Calculated properties

crystal	space group	method	V/N [Å^3/atom]
Sc2HfPd5	Pbam	r2SCAN meta-GGA	17.0
Cs3Ca2PaO6	C2/m	r2SCAN meta-GGA	19.0
V2FePt8	C2/m	r2SCAN meta-GGA	14.7
CaNiIrGe2	I-4m2	r2SCAN meta-GGA	17.2